When K$_3$DyY$_2$O$_6$ (space group C2/m) is calculated with r2SCAN, the potassium 3p occupation number per atom is 6.0, the potassium 3p band centre (filled states only, valence band top at zero) is -12.18 eV, the dysprosium 5d occupation number per atom is 1.3, the dysprosium 5d band centre (filled states only, valence band top at zero) is -1.59 eV, the yttrium 4d occupation number per atom is 1.2 and the yttrium 4d band centre (filled states only, valence band top at zero) is -1.55 eV.
When BiCu3O2(SeO3)2Cl (space group Pmmn) is calculated with r2SCAN+U+rVV10, the asymptotic Curie temperature is 53 K.
When Ba2CmReO6 (space group Fm-3m) is calculated with r2SCAN, the electric field gradient V$_{zz}$ at Ba is 0.00 ×10²¹ V/m², the V$_{zz}$ at the Cm site is 0.00 ×10²¹ V/m², the electric field gradient V$_{zz}$ at Re is 0.00 ×10²¹ V/m², the electric field gradient V$_{zz}$ at O is 2.00 ×10²¹ V/m², the EFG asymmetry parameter η at the O site is 0.00 and the O quadrupolar coupling constant C$_Q$ (absolute value) is 1.24 MHz.
When Mn2UPuO8 (space group Cmmm) is calculated with r2SCAN+U, the Mn-projected spin moment magnitude from a calculation with spin-orbit coupling is 3.73 μ_B, the U-projected spin moment magnitude from a calculation with spin-orbit coupling is 0.20 μ_B, the Pu-projected spin moment magnitude from a calculation with spin-orbit coupling is 2.66 μ_B and the net spin moment with SOC is 11.85 μB per formula unit.
We ran HSE06 on HgInSBr (space group P3m1) and found that its computed band-gap energy is 1.97 eV.
We ran r2SCAN on NbFe$_4$Ir (space group F$\bar{4}$3m) and found that its unscreened Drude plasma energy is 2.87 eV, its energy of the lowest plasmon mode is 17.46 eV, its opaque-surface solar absorptance α$_{sol}$ is 39 %, its VLT (10 nm film) is 14 % and its mean imaginary part of the interband dielectric function from 800 to 2500 nm is 51.
When Ta$_2$MnFe$_3$ (space group R$\bar{3}$m) is calculated with r2SCAN, the incompressibility is 190 GPa.
We ran r2SCAN+rVV10 on Tl$_2$PuCl$_6$ (space group C2/m) and found that its magnetization is 0.18 T.
When SrScMg2In4 (space group R-3m) is calculated with r2SCAN, the Im ε$_{inter}$ at ħω = 0.5 eV is 46, the Im ε$_{inter}$ at ħω = 0.75 eV is 24, the Im ε$_{inter}$ at ħω = 1 eV is 30, the Im ε$_{inter}$ at ħω = 1.25 eV is 31, the Im ε$_{inter}$ at ħω = 1.5 eV is 33 and the Im ε$_{inter}$ at ħω = 2 eV is 25.
We ran r2SCAN on BaIn$_4$Sn$_3$ (space group P4/mmm) and found that its density of states at the Fermi energy including spin-orbit interaction is 0.32 per eV per atom.
We ran r2SCAN+rVV10 on Li$_2$Hf(OH)$_6$ (space group R$\bar{3}$) and found that its E above hull is 47 meV per atom, its crystal binding energy relative to isolated atoms is 4.57 eV atom⁻¹, its mass density is 4.11 g/cm^3 and its SOC-corrected formation energy is -1.836 eV atom⁻¹.
When Sr$_2$Pd$_3$P$_3$ (space group Immm) is calculated with r2SCAN, the unscreened Drude plasma energy is 3.14 eV, the lowest principal unscreened plasma frequency is 2.01 eV, the energy of the lowest plasmon mode is 14.52 eV, the opaque-surface solar absorptance α$_{sol}$ is 55 %, the VLT (10 nm film) is 44 % and the width of the energy range where the principal components of Re ε differ in sign is 0.00 eV.
When NH$_4$FeMo$_2$O$_8$ (space group Pnma) is calculated with r2SCAN+U shifted to the HSE06 gap, the refractive index for 589 nm light polarised parallel to the a-axis is 2.07, the b-axis refractive index at 589 nm is 2.05 and the refractive index n$_c$ at 589 nm is 2.07.
We ran r2SCAN+rVV10 on LiMnP$_2$S$_6$ (space group C2) and found that its effective electron mass at 2° to the [101] direction is 3.0 m_0, its effective electron mass at 6° to the [10$\bar{1}$] direction is 4.0 m_0 and its electron m* (∥ b) is 5.0 m_0.
When Ca2IrSi2 (space group P4/mbm) is calculated with r2SCAN, the distance between nearest silicon atoms is 2.44 angstrom, the Ir–Si nearest-neighbor distance is 2.52 angstrom and the Ca–Si nearest-neighbor distance is 2.88 angstrom.
When plutonium disilicide (PuSi$_2$) (space group P6/mmm) is calculated with r2SCAN, the Drude plasma energy ħΩ_p is 1.95 eV, the v$_F$,rms is 2.58 ×10⁵ m/s, the interconnect figure of merit ρλ is 38.8 ×10⁻¹⁶ Ω m², the minimum unscreened plasma frequency is 1.67 eV, the highest plasma frequency ω$_p$ in any direction is 2.07 eV and the product of resistivity and electron mean free path along the most favourable axis is 35.4 ×10⁻¹⁶ Ω m².
We ran r2SCAN on dinickel germanide (Ni$_2$Ge) (space group P6$_3$/mmc) and found that its product of resistivity and electron mean free path along the least favourable axis is 11.9 ×10⁻¹⁶ Ω m².
When YScZn2 (space group Fm-3m) is calculated with r2SCAN, the orbital-resolved DOS at E$_F$ for Y 4d (eV⁻¹ per Y atom) is 1.11, the orbital-resolved DOS at E$_F$ for Sc 3d (eV⁻¹ per Sc atom) is 1.59 and the orbital-resolved DOS at E$_F$ for Zn 3d (eV⁻¹ per Zn atom) is 0.021.
When ScInTeO6 (space group P312) is calculated with HSE06, the computed direct band gap is 4.56 eV, the computed band gap in the presence of spin-orbit coupling is 4.54 eV and the computed smallest same-k valence-to-conduction gap with SOC is 4.57 eV.
We ran r2SCAN+U on KNpTaO$_6$ (space group Imma) and found that its magnetic moment is 0.00 μ_B/atom.
We ran r2SCAN+rVV10 on Sn$_2$GeS$_4$ (space group P2$_1$/c) and found that its mean atoms-in-molecules (AIM) charge on Sn is 1.10 e, its mean atoms-in-molecules (AIM) charge on Ge is 1.42 e and its mean atoms-in-molecules (AIM) charge on S is -0.91 e.
We ran HSE06 on Na$_2$AgNpO$_6$ (space group C2/m) (remark: Its Ag is formally divalent, but has no moment here. Opposed spins weren't tried, and may lie lower and have a far wider gap, so this state and its values may be false) and found that its computed direct band gap is 2.04 eV, its computed band gap in the presence of spin-orbit coupling is 1.71 eV and its computed smallest same-k valence-to-conduction gap with SOC is 1.93 eV.
When Ce$_3$NbO$_7$ (space group Cmcm) is calculated with r2SCAN+U, the computed direct band gap is 0.57 eV.
When Ba$_2$Sr$_6$MnTi$_7$O$_{22}$ (space group Cmm2) is calculated with r2SCAN+U, the Mn quadrupolar coupling constant C$_Q$ (absolute value) is 119 MHz and the position of the highest-frequency peak in the manganese NQR spectrum is 35.6 MHz.